Formula, Space group, System, Functional, Remark, Computed minimum vertical band gap [eV]
ordered Sn0.125Ge0.125Si0.75, "Pmm2, #25", at 3 GPa, DFT (PBEsol), doubtful: the gap is so narrow that the bands may be crossed or inverted, 0.199
ordered InSe0.75S0.25, "R3m, #160", -, DD-r2SCANH, -, 1.576